compound & symmetry & system & functional & remark & result \\
\hline
atomic I on Ir(111) & - & - & detailed balance with unit sticking on rev-vdW-DF2 & this method missed its lab check on binding energies & log10 of the desorption rate constant in s⁻¹ (200 °C) -18.6; log10 of the desorption rate constant in s⁻¹ (300 °C) -12.9; log10 of the desorption rate constant in s⁻¹ (400 °C) -8.9 \\
gas-phase ion-pair formation e⁻ + ZrCl3(NEtMe) → ZrCl3⁻ + NEtMe⁺ (rearranged) + e⁻ & - & - & r2SCAN-D4//ωB97X-D3(BJ) & not checked against measurements; a ground state's spin is unsure & thermochemical threshold energy at 0 K 7.78 eV \\
diamond cubic Si & Fd-3m & interstitial Ca, charge +1, spin 1/2, about C3v symmetry, nucleus: Si with 4 Si at 2.31 to 2.51 Å and 1 Ca at 2.55 Å, 2.55 Å from the atom with the most spin & DFT-HSE06 & probably depends on the cell's size & net spin on the atom (in its Voronoi cell) 0.022 electrons; net s spin on the atom (in its PAW sphere) 0.012 electrons; net d spin on the atom (in its PAW sphere) 0.002 electrons \\
pyrite-type SiP2 & Pa-3 & r2SCAN structure & LAK + Boltzmann transport with a constant mean free path & the same calculation in r2SCAN missed its lab check; the mean Hall coefficient's sign depends on the scattering that is assumed & ordinary weak-field Hall coefficient at 295 K (negative if electron-like) 22.2 ×10⁻¹⁰ m³/C \\
hexagonal molybdenum ditelluride & - & molybdenum-site phosphorus, μi = μi(pure element) for every species & r2SCAN+rVV10 with HSE06 band edges & not checked against measurements & formation energy with Fermi level in mid gap 3.06 eV; most stable charge with Fermi level in mid gap 0.00 e \\
P segregant at the coincidence interface between Rh(111) and β-Si3N4(0001) & - & substitutional on Rh (1.5 Å from the interface plane, one solute per 1.56 nm²), 25:3 commensurate cells, misorientation 30°, Si3N4 strains 2% and 2% & DFT-r2SCAN & not checked against measurements; an idealized interface, with no sites tried inside the Si3N4 & segregation energy from a substitutional site in bulk Rh (negative if bound) -0.79 eV \\
the reaction HCN* → CN* + H* on Hf/N-terminated HfN(100) & - & - & r2SCAN+rVV10//rev-vdW-DF2 & the same calculation in rev-vdW-DF2 missed its lab check & energy of the transition state relative to the gas-phase reactant -1.38 eV \\
gas-phase dissociative electron attachment e⁻ + SiH(OEt) → Si(OEt)⁻ + H & - & - & PBE0-D3(BJ)//ωB97X-D3(BJ) & not checked against measurements & thermochemical threshold energy at 0 K 2.47 eV \\